First-principles data

HSE06//r2SCAN+rVV10 predicts that the reaction H(surface) + 1/2 Cl2(g) → Cl(surface) + 1/2 H2(g) on diamond(111), with one H on each top C atom, after replacing 9.1 H per nm² by Cl (simulation cell with a 0.88 nm² cross-section parallel to the surface) (remark: r2SCAN+rVV10 missed its lab check on metals) has a ΔEr averaged over coverage from 0 to this value of 0.61 eV.
DD-r2SCAN predicts that Ga-site Ni in zinc-blende gallium arsenide (most stable configuration of each charge state) has an isotropic elastic dipole in charge state 0 (positive for lattice expansion) of -3.0 eV.
HSE06 gives O-site S neighboring O-site C in monoclinic hafnium oxide (charge +1, spin 1/2, on the O site with 3 Hf at a mean 2.08 Å and the O site with 3 Hf at a mean 2.08 Å, about C1 symmetry, nucleus: S with 1 C at 1.72 Å and 4 Hf at 2.42 to 3.06 Å, part of the defect, 1.72 Å from the atom with the most spin) (remark: the isotropic part lacks core polarization) a smallest-magnitude principal component of A(³³S) of -13.3 MHz, an intermediate-magnitude principal value of the ³³S hyperfine tensor of -16.2 MHz and a sulfur-33 hyperfine interaction principal value of greatest magnitude of 16.2 MHz.
r²SCAN predicts that an O atom (bonded to 3 In and 1 Ga; to 2 In and 1 Ga without the defect; 2.49 Å from the defect) at interstitial H (charge -1; as H on metal; nearest metals Ga at 1.7 Å, In at 2.1 Å, Ga at 2.5 Å, Ga at 3.1 Å and Ga at 3.4 Å) in amorphous indium gallium oxide with an atomic In:Ga ratio of 1:2 (remark: not checked against measurements; a learned potential made the glass; usually not the lowest form at this charge; without the cell's charged background, about 0.2 eV higher per unit of positive charge; with the core hole its sign may differ) has an initial-state chemical shift of the O 1s binding energy from its mean in the defect-free film of -0.18 eV and an initial-state O 1s core-level binding energy shift relative to the same atom in the defect-free structure of -0.13 eV.
ωB97M-V/SMD//B3LYP-D4 predicts that Si–O bond cleavage in Si(OSiH₃)₃-OH (SiO₂ cluster model) by HO₂⁻ in aqueous solution with the anion's O–O bond left intact (with 3 extra explicit water molecules and 1 M etchant, via an associative route) (remark: this method missed its lab check; the change with temperature is unreliable) has a decadic logarithm of the Eyring–Polanyi rate per bond in s⁻¹ at 80 °C with etchant at 1 mol dm⁻³ of 2.6.
r2SCAN-D4//ωB97X-D3(BJ) predicts that the gas-phase dissociative electron attachment e⁻ + AsMe2(NEtMe) → AsMe(NEtMe) + CH3⁻ (remark: not checked against measurements) has a thermodynamic energy threshold E_thr at 0 K of 2.47 eV.
dielectric-dependent r2SCAN hybrid on r2SCAN geometries gives Be substituting for Ga at the Sb core of a 30° Shockley partial in gallium antimonide in F4̄3m (Burgers vector 1/6⟨112⟩, line along ⟨110⟩, glide plane (111), core structure: glide set, with its core atoms paired along the line, one defect per 17.3 Å of line) (remark: the same calculation in r2SCAN missed its lab check in Si; includes the potential of a charged line, which depends on the cell; an electronic state is unsure) a segregation energy to the dislocation for charge state -1, sign chosen so that positive means attraction of 0.19 eV.
ωB97X-D3(BJ) gives the reactant complex of the gas-phase ligand exchange Ir(acac)(cod) + BCl3 → Ir(cod)Cl + BCl2OC(CH3)(CHC(CH3)(O)) (singlet; acac: acetylacetonate, cod: 1,5-cyclooctadiene) a molar entropy at 298 K and 1 bar referenced to the isolated reactants of -183.8 J/(mol K), a r(C–B) for the extra bond linking the two reactants of 1.68 angstrom, a C-B Mayer bond order (extra bond between the reactants) of 0.85 and a Hirshfeld charge of the first reactant fragment of 0.35 e.